First-principles data

According to optB88-vdW, BaZnSeS (P2/m) has a BaZnSe2–BaZnS2 mixing energy (P42/m endmembers as reference) of -5.271 meV atom⁻¹.